| Compound | System | Theory | Remark | Energy of the transition state relative to the neutral passivated site alone and a hole at the valence edge of Si0.75Ge0.25 [eV] | Energy of the final state relative to the neutral passivated site alone and a hole at the valence edge of Si0.75Ge0.25 [eV] |
|---|---|---|---|---|---|
| silicon dangling bond back-bonded to one oxygen and two germanium atoms near the interface of HfO2/SiO2 on Si0.75Ge0.25(001) biaxially strained to match silicon | 0.4 Å into the Si0.75Ge0.25 from interface 4, the lower (001) face of Si0.75Ge0.25 against SiO2, total charge +1, reaction: Si-H → bare Si + H in a nearby bond | r²SCAN | one path at one site in one model; the bonds that change differ from those named; the same calculation in HSE06 missed its lab check | 3.01 | 1.92 |